Computed values

formula & space group & case & functional & remark & result \\
\hline
(0001)-oriented wurtzite-phase ZnO, surface-hydroxylated to 5.6 bridging OH groups/nm² & - & surface Zn atom (bonded to 3 O, and to Cl of the adsorbate; 1.3 Å below the adsorbate-free surface's top heavy atom) beside reacted SiHCl3 (split into Cl2HSi (on O) and Cl (on Zn)), coverage 0.92 per nm² & r2SCAN ΔSCF on r2SCAN+rVV10 geometries & its lab check passed, but had no case like this; the slab has an unscreened polarization field; the slab's own field lowers the top's lines by roughly 0.2 eV against the substrate's; its calibration, in a metal, may not carry over; other products may be lower & Zn 2p3/2 core ionization energy (relative to the vacuum level of the surface with no adsorbate, calibrated using one experimental peak) 1024.12 eV \\
HfAl$_{2}$O$_{5}$ with an amorphous structure & - & reaction Al-O + H2 → Al-H + H-O of one molecule with one Al-O bond, at one 1.82 Å bond picked as typical, with the attacked Al bonded to 5 O, and the leaving O to 3 Al at angles of 98° and 132° to the bond & transition-state theory on r2SCAN+rVV10 & not checked against measurements; a learned potential made the glass; other bonds change too; the attacked bond doesn't fully break; no tunnelling or back reaction & decadic logarithm of the kinetic prefactor in s⁻¹ with the zero-point vibrational term at 25 °C 13.9; decadic logarithm of the kinetic prefactor in s⁻¹ with the zero-point vibrational term at 400 °C 13.4; decadic logarithm of the kinetic prefactor in s⁻¹ with the zero-point vibrational term at 900 °C 13.1 \\
hexagonal C1 Mo1 & P$\bar{6}$m2, #187 & Ir$_{\mathrm{C}}$ & r²SCAN & not checked against measurements; may not be converged with the cell's size & Ir impurity formation energy, referenced to bulk Ir and diamond 6.80 eV \\
α-cristobalite SiO$_{2}$(101) surface with 4.9 single silanol groups per nm² & - & band of the Si-O stretch of OH bonded to Si (mixed with the bend of OH bonded to Si; motion of the slab's own bonds; the higher in wavenumber of 2 such; one mode per cell) at the reacting site before the step O-SiMe3* + SiH(NMe2)3 → O-SiH(NMe2)2* + SiMe3(NMe2) (earlier: SiMe3(NMe2) binds at O-H and loses NMe2 as HNMe2), 1.6 nm² cell & r2SCAN+rVV10 & such values missed their lab check in r2SCAN+rVV10 & harmonic vibrational frequency 952 cm-1 \\
reaction SiH3CH3* → CH3* + SiH3* on Ni-terminated δ-Ni2Si(100) (axes b < a < c) precovered with 5.7 Cl per nm² & - & 1.05 nm² cell & r2SCAN+rVV10//rev-vdW-DF2 & not checked against measurements & energy of reaction with all species adsorbed separately 0.05 eV \\
amorphous oxide with a metal composition of In:Ga:Zn = 3:1:1 & - & O atom (bonded to 1 In and 2 Ga; 3.55 Å from the defect) at an O vacancy (charge +2; the missing O was bonded to 1 In and 2 Ga; nearest metals Ga at 2.1 Å, Ga at 2.2 Å, In at 2.8 Å, In at 3.4 Å and In at 3.5 Å) & HSE06 on r2SCAN geometries & such values missed their lab check; a learned potential made the glass & C_Q (e²qQ/h) of ¹⁷O 5.61 MHz \\
Pt(001)/P4mm-PbZr$_{0.5}$Ti$_{0.5}$O$_{3}$(001)/Pt(001) junction in short circuit & - & 16 cation planes thick, ending in (Zr,Ti)O2 below and PbO above, ordered alloy, fcc Pt strained to fit the film, abrupt single-domain model, polarized away from the top interface, at the interface that the polarization points away from & r2SCAN+rVV10 & not checked against measurements & density of atomic contacts across the interface between film-side O and electrode-side Pt 6.3 per nm²; length of the shortest contact between oxygen in the film and platinum in the electrode 1.98 angstrom; average O–Pt contact length (O in the film, Pt in the electrode) 2.00 angstrom; density of atomic contacts across the interface between film-side Pb and electrode-side Pt 6.3 per nm²; length of the shortest contact between lead in the film and platinum in the electrode 2.73 angstrom; average Pb–Pt contact length (Pb in the film, Pt in the electrode) 2.73 angstrom \\
H-terminated Si(100)-(2×1) (one H per dimer atom) & - & band of the C-H stretch of CH2 bonded to C and N (the 3rd highest in wavenumber of 4 such; one mode per cell) at the reacting site after the step Si-H* + Hf(NEt2)4 → Si-Hf(NEt2)3* + HNEt2, 1.2 nm² cell & PBEsol & not checked against measurements; the product may have lower forms; rough, from few k-points & absolute IR intensity A per cell (E ∥ surface, both directions summed) 55 km/mol \\
α-Al2O3 & R-3c & Hf on Al's site next to a vacancy of O, charge -2, spin 1/2, about C1 symmetry, nucleus: Al with 6 O at 1.79 to 2.00 Å, 3.0 Å from the atom with the most spin & DD-PBE0 on HSE06 geometries & - & spin density integrated over the atom's Voronoi cell 0.004 electrons \\
cubic Mo3 Si1 & Pm$\bar{3}$n, #223 & Cr3Si-type structure, in shear on (011) along [100], other stresses relaxed & r²SCAN & past the first instability in r2SCAN & interatomic distance of the most elongated Mo-Si neighbor pair at 28% applied shear strain 3.017 angstrom; interatomic distance of the most elongated Mo-Si neighbor pair at 29.7% applied shear strain 3.035 angstrom; interatomic distance of the most elongated Mo-Si neighbor pair at 31.5% applied shear strain 3.055 angstrom; interatomic distance of the most elongated Mo-Si neighbor pair at 35% applied shear strain 3.091 angstrom \\
hexagonal C1 Si1 & P6$_{3}$mc, #186 & molybdenum on the silicon sublattice at the Si core of a basal 90° Shockley partial, 4H polytype, Burgers vector 1/3⟨1-100⟩, line along ⟨11-20⟩, glide plane (0001), core structure: glide set, with the single-period reconstruction, one defect per 12.3 Å of line & HSE06 on r2SCAN geometries & not checked against measurements & equilibrium charge state q at the dislocation core for E$_{F}$ = E$_{VBM}$ + E$_{g}$/2 0.00 e; most stable charge state in the bulk with the Fermi level at mid-gap 0.00 e; +1/0 charge-state transition energy at the dislocation core, referenced to the bulk valence band edge 1.37 eV; 0/-1 charge-state transition energy at the dislocation core, referenced to the bulk valence band edge 2.35 eV; ε(+2/+1) − E$_{VBM}$ in the bulk 0.54 eV; ε(+1/0) − E$_{VBM}$ in the bulk 1.19 eV \\
amorphous In-Zn-O with In:Zn = 2:1 & - & O atom (bonded to 3 In and 1 Zn; 3.02 Å from the defect) at an O vacancy (charge +2; the missing O was bonded to 3 In and 1 Zn; nearest metals In at 2.3 Å, In at 2.5 Å, In at 2.6 Å, In at 2.8 Å and Zn at 2.9 Å) & HSE06 on r2SCAN geometries & such values missed their lab check; a learned potential made the glass; includes a lasting rearrangement of the glass & C_Q (e²qQ/h) of ¹⁷O -1.67 MHz \\
an O vacancy near the interface of Al2O3 on 4H-SiC(0001) & - & 0.5 Å into the amorphous Al2O3 from interface 2, the C face, (000-1), of 4H-SiC against Al2O3, total charge +1, reaction: H in the O vacancy → the vacancy + H on a nearby anion & HSE06 & one path at one site in one model; the reactants have a lower arrangement; the products have a lower arrangement; not checked against measurements & energy of the final state relative to the initial state 1.84 eV \\
orthorhombic Mo1 N1 & Pnma, #62 & interstitial fluorine diffusion & r2SCAN+rVV10 on rescaled r2SCAN geometries & not checked against measurements; the small cell strains the saddle, raising its energy & migration energy E$_{m}$ along [010] excluding zero-point energy 1.63 eV; energy barrier for [010] diffusion with zero-point vibrational energy from r2SCAN 1.61 eV \\
amorphous In-Zn-O with In:Zn = 5:1 & - & O atom (bonded to 4 In; 2.95 Å from the defect) at an O vacancy holding one H (charge +1; as H on metal; the missing O was bonded to 3 In; nearest metals In at 2.0 Å, In at 2.3 Å, In at 2.3 Å, Zn at 3.0 Å and In at 3.4 Å) & r²SCAN & such values missed their lab check; a learned potential made the glass & C_Q (e²qQ/h) of ¹⁷O -2.35 MHz; asymmetry parameter of the nuclear quadrupole interaction 0.84 \\
amorphous oxide with a metal composition of In:Ga:Zn = 2:3:1 & - & In atom (bonded to 5 O; 3.38 Å from the defect) at an O vacancy (charge +2; the missing O was bonded to 1 In and 2 Ga; nearest metals Ga at 2.4 Å, In at 2.5 Å, Ga at 3.4 Å, In at 3.4 Å and Ga at 3.4 Å) & LAK on r2SCAN geometries & such values missed their lab check, which had only other elements; a learned potential made the glass; includes a lasting rearrangement of the glass; the sign means little, as η is near 1 & ¹¹⁵In NMR quadrupolar coupling parameter C_Q -217 MHz \\
the reaction HCHO* → CH2* + O* on Mo(110) precovered with 10.7 F per nm² & - & 1.12 nm² cell & r2SCAN+rVV10//rev-vdW-DF2 & the same calculation in rev-vdW-DF2 missed its lab check on clean surfaces' barriers; the layer has a lower arrangement that the search missed; the layer rearranges into a higher form than its reference, and a lower one may exist & transition-state destabilisation relative to the clean surface, both energies referenced to the gas (positive = less stable) 0.45 eV \\
Ni3Al & Pm-3m & randomly placed Ni atoms on Al sites, 2.9 per 100 lattice sites, or 12% of the Al sites, begun with parallel moments & r2SCAN on PBEsol geometries & any ferromagnetism of this host is weak, and may not be real; this functional tends to overestimate metals' moments & g(E$_{F}$), electronic density of states per atom at the Fermi level 0.64 states/(eV atom) \\
amorphous SiO$_{2}$ with one OH group to six Si, containing one interstitial Ni atom & - & charge 0, mean over cells' lowest sites & DD-PBE0 on r2SCAN geometries & not checked against measurements; the glass is a bond-switching model; the glass settled further in some cells & dissolution energy with respect to a free Ni atom -1.69 eV \\
individual nickel atom adsorbed on TiN(111) with a full oxygen adlayer continuing the nitrogen sublattice & - & - & transition-state theory on r2SCAN+rVV10 & this method missed its lab check on barriers; an idealized termination & per-path rate constant for hopping in the lowest-barrier direction at 25 °C 2.9e+08 s⁻¹; per-path rate constant for hopping in the lowest-barrier direction at 100 °C 2.1e+09 s⁻¹; per-path rate constant for hopping in the lowest-barrier direction at 250 °C 2e+10 s⁻¹; per-path rate constant for hopping in the lowest-barrier direction at 400 °C 6.9e+10 s⁻¹ \\
hydroxylated anatase TiO$_{2}$(001) at a terminal OH coverage of 4.7 nm⁻² & - & surface Ti atom (bonded to 5 O, and to O of the adsorbate; 1.5 Å below the adsorbate-free surface's top heavy atom) beside intact adsorbed BuPO3H2, coverage 0.78 per nm² & HSE06 ΔSCF on r2SCAN+rVV10 geometries & its lab check passed, but had no case like this; the real surface's full reconstruction is left out; less sure for a transition metal in a compound & Ti 2p3/2 chemical shift referenced to the substrate's own Ti 2p3/2 line 0.15 eV \\
ScAl & Pm-3m & Au migration by the vacancy mechanism, on Al's site, paired with a vacancy of Al & RPBE on r2SCAN geometries & not checked against measurements; the whole cell distorts, so it may depend on the cell's size; an upper bound; activation energies built on it missed their lab check & activation energy for migration in three dimensions 2.42 eV; energy of the highest solute–vacancy exchange transition state above the lowest-energy solute–vacancy pair 1.61 eV \\
amorphous Ga-Zn-O with Ga:Zn = 1:1 & - & H atom (of a hydroxyl; nearest O at 0.984 and 1.83 Å; its O has Ga at 1.85 Å (which has 4 O), Zn at 1.97 Å (4 O)) at interstitial H (charge +1; as a hydroxyl; nearest metals Ga at 2.4 Å, Zn at 2.5 Å, Ga at 2.6 Å, Zn at 3.1 Å and Zn at 3.1 Å) & LAK on r2SCAN geometries & such values missed their lab check, which had only other elements; a learned potential made the glass; includes a lasting rearrangement of the glass & ²H C_Q 0.231 MHz; asymmetry parameter of the nuclear quadrupole interaction 0.09 \\
third transition state in the aqueous cleavage of the Si-O bond of Si(CH3)(OH)2-OSi(OH)3 (a cluster model of a low-k organosilicate) by H2F3⁻ & - & 3 further explicit waters, etchant at 1 mol/L, associative path; at this point: Si-O breaks & B3LYP-D4/C-PCM & - & Si-O bond distance (bond to the leaving group) 2.304 angstrom; imaginary-mode frequency ν$_{i}$ (magnitude) 112 cm-1 \\
bare Ag(111) & - & ordered monolayer of the sulfonic acid C8H18O3S (R-SO3H → RSO3* + ½ H2, R = octyl), 4.63 molecules per nm², 1 per cell & rev-vdW-DF2 & not checked against measurements & SAM formation energy per molecule vs the unfunctionalized surface and gas-phase precursor (negative if exothermic) -1.39 eV; monolayer formation energy per unit area from the uncoated surface and the gas (negative if favourable) -6.5 eV/nm²; bare-substrate work function 4.77 eV \\
wurtzite AlN & P63mc & Co on Al's site, charge -2, spin 1, about C1 symmetry, nucleus: Al with 4 N at 1.81 to 1.92 Å, 3.15 Å from the atom with the most spin & DD-PBE0 on HSE06 geometries & the isotropic part lacks core polarization & a$_{iso}$(²⁷Al) 3.63 MHz; b(²⁷Al) = (A$_{∥}$ − A$_{iso}$)/2 0.65 MHz \\
amorphous In-Zn-O with In:Zn = 1:5 & - & Zn atom (bonded to 4 O; 3.22 Å from the defect) at an O vacancy holding one H (charge +1; as H on metal; the missing O was bonded to 1 In and 3 Zn; nearest metals Zn at 2.0 Å, Zn at 2.2 Å, In at 2.6 Å, Zn at 2.7 Å and Zn at 3.2 Å) & LAK on r2SCAN geometries & such values missed their lab check; a learned potential made the glass & ⁶⁷Zn quadrupole coupling C_Q (eQV_zz/h) 17.0 MHz \\
CH$_{3}$CH$_{2}$OH* → CH$_{2}$CH$_{2}$OH* + H* step on the (0001) facet of Ru precovered with 1.3 hfac per nm² & - & 1.59 nm² cell, hfac: hexafluoroacetylacetonate & rev-vdW-DF2 & this method missed its lab check on clean surfaces' barriers; the clean surface's cell may differ in width & transition-state destabilisation relative to the clean surface, both energies referenced to the gas (positive = less stable) -0.33 eV \\
freestanding (111) film of cubic-phase CeO$_{2}$ (fluorite, space group Fm-3m) with a thickness of 5 cation layers & - & with 2 × (O added as a peroxide) on each face per 51 Å² cell & one-shot HSE06 on r2SCAN+rVV10 orbitals and geometries & not checked against measurements; one-shot gaps come out too wide in this compound; the k-mesh can miss a band edge & depth of the conduction band minimum below the vacuum level, averaged over both faces 3.57 eV; theoretical band gap E$_{g}$ (counting any surface states) 3.9 eV \\
monoclinic ZrO$_{2}$ & P2$_{1}$/c, #14 & N$_{\mathrm{O}}$–Nb$_{\mathrm{Zr}}$, charge -1, spin 1/2, on the O site with 4 Zr at a mean 2.21 Å, about C1 symmetry, nucleus: Zr with 7 O at 2.05 to 2.28 Å, 3.43 Å from the atom with the most spin & PBEsol on HSE06 geometries & - & spin density integrated over the atom's Voronoi cell 0.012 electrons \\
reaction NiCp(NO)* → Ni(NO)* + (Cp)* on Si-terminated NiSi2(111) precovered with 15.6 Si per nm² & - & 1.15 nm² cell & rev-vdW-DF2 & this method missed its lab check on clean surfaces' barriers; the surface itself rearranges; only an estimate, as no saddle converged & activation barrier relative to the adsorbed reactant 1.08 eV; E$_{TS}$ relative to the gas-phase reactant -0.32 eV \\
Hf1 O4 Zr1 & Pc, #7 & Fe$_{\mathrm{Hf}}$, net spin 5 μB at charge -1 and 4 μB at charge -2 & HSE06 & - & configuration coordinate displacement ΔQ for the -1/-2 transition 1.64 amu^½ Å; maximum atomic displacement between charge states -1 and -2 0.17 angstrom \\